DFT results

With DFT (r2SCAN), we obtain for CdLiRb<sub>2</sub>F<sub>6</sub> in Fm-3m, cubic (-0.5% biaxial strain in the (001) plane) a density of 4.561 g/cm³, a mean distance to the nearest neighbour of 2.233 Å, a shortest distance from Rb to its first shell of neighbours of 2.954 Å, a longest distance from Rb to its first shell of neighbours of 2.969 Å and a strain normal to the (001) plane of 0.503 %. Calculations on CrCo4Rh2Pd in P-4m2 with DFT (PBEsol) (remark: doubtful) yield a density of 10.46 g/cm³, a mean distance to the nearest neighbour of 2.523 Å, a lattice constant a of 3.616 Å, a lattice constant c of 7.283 Å and a mean distance from the Co site to its 12 nearest neighbours of 2.563 Å. Calculations on NbS<sub>2</sub> (niobium disulphide) in C2/m, monoclinic with r2SCAN+D3(BJ) (remark: doubtful: the cell's symmetry or starting geometry may have kept it from a lower structure) yield a density of 4.524 g/cm³, a mean distance to the nearest neighbour of 2.471 Å, a lattice constant a of 5.830 Å, a lattice constant b of 3.366 Å, a lattice constant c of 5.874 Å and a β of the conventional cell of 90.08 °. Measurements on NbS2 (R3m) find a density of 4.54 g/cm³. With HSE06+D3, we obtain for C<sub>7</sub>F<sub>5</sub>N in Pc, monoclinic a density of 1.859 g/cm³, a mean distance to the nearest neighbour of 1.303 Å, a lattice constant a of 3.792 Å, a lattice constant b of 6.523 Å, a lattice constant c of 13.98 Å and a β of the conventional cell of 94.50 °. With DFT (r2SCAN), we obtain for GaSc<sub>6</sub>Si in P-6m2, hexagonal a density of 3.726 g/cm³, a mean distance to the nearest neighbour of 2.983 Å, a lattice constant a of 6.209 Å, a lattice constant c of 4.906 Å and a mean distance from the Sc site to its 12 nearest neighbours of 3.079 Å. With DFT (PBEsol), we obtain for CdLi<sub>2</sub>SiSe<sub>2</sub>Te<sub>2</sub> in Fmm2, orthorhombic a density of 4.455 g/cm³, a mean distance to the nearest neighbour of 2.456 Å, a lattice constant a of 8.240 Å, a lattice constant b of 8.609 Å, a lattice constant c of 11.93 Å and a mean distance from the Li site to its 4 nearest neighbours of 2.600 Å. With DFT (r2SCAN), we obtain for MnAgK<sub>2</sub>Br<sub>6</sub> in C2/m, monoclinic (spins alternating (110) planes) a density of 3.997 g/cm³ and a mean distance to the nearest neighbour of 2.691 Å. With DFT (r2SCAN), we obtain for BiPb<sub>4</sub>Nb<sub>4</sub>Sb<sub>3</sub> in I4mm, tetragonal a density of 10.40 g/cm³, a mean distance to the nearest neighbour of 2.927 Å, a lattice constant a of 5.759 Å, a lattice constant c of 17.09 Å and a mean distance from the Pb site to its 8 nearest neighbours of 2.967 Å. With DFT (r2SCAN), we obtain for Al<sub>3</sub>Ir<sub>2</sub> in I4/mmm, tetragonal a density of 11.13 g/cm³, a mean distance to the nearest neighbour of 2.580 Å, a lattice constant a of 3.159 Å and a mean distance from the Ir site to its 8 nearest neighbours of 2.620 Å. Calculations on Pt<sub>12</sub>NbZrSb<sub>2</sub> in I4/mmm, tetragonal with DFT (r2SCAN) yield a density of 17.57 g/cm³, a mean distance to the nearest neighbour of 2.801 Å, a lattice constant a of 8.098 Å, a lattice constant c of 7.981 Å and a mean distance from the Pt site to its 12 nearest neighbours of 2.850 Å. With DFT (r2SCAN), we obtain for Pb<sub>2</sub>TiLiO<sub>6</sub> in I4/m, tetragonal a density of 7.928 g/cm³, a mean distance to the nearest neighbour of 2.004 Å, a lattice constant a of 5.641 Å, a lattice constant c of 7.441 Å and a mean distance from the Ti site to its 6 nearest neighbours of 1.958 Å. Calculations on HgMn<sub>5</sub> in Cmmm, orthorhombic with DFT (PBEsol) yield a density of 10.66 g/cm³, a mean distance to the nearest neighbour of 2.407 Å, a lattice constant a of 3.787 Å, a lattice constant b of 10.31 Å, a lattice constant c of 3.790 Å and a mean distance from the Mn site to its first shell of neighbours of 2.692 Å. Calculations on GaPtTiLi in P4/nmm, tetragonal with DFT (r2SCAN) yield a density of 8.811 g/cm³ and a mean distance to the nearest neighbour of 2.618 Å. Calculations on ZrCrNb2C4 in C2/m, no. 12 with DFT (PBEsol) yield a density of 7.200 g/cm³, a mean distance to the nearest neighbour of 2.173 Å, a lattice constant a of 10.33 Å, a lattice constant b of 3.154 Å, a lattice constant c of 5.415 Å and a β of the conventional cell of 99.61 °. Calculations on Cr<sub>2</sub>Sr<sub>3</sub>N<sub>8</sub> in R-3m, rhombohedral with DFT (r2SCAN) yield a density of 4.009 g/cm³, a mean distance to the nearest neighbour of 1.931 Å, a lattice constant a of 5.702 Å, a lattice constant c of 21.14 Å and a mean distance from the N site to its first shell of neighbours of 1.722 Å. With DFT (r2SCAN), we obtain for In5Ga3N8 in C222 a density of 8.070 g/cm³, a mean distance to the nearest neighbour of 2.161 Å, a lattice constant a of 6.415 Å, a lattice constant b of 8.941 Å, a lattice constant c of 6.424 Å and a mean distance from the In site to its 6 nearest neighbours of 2.298 Å.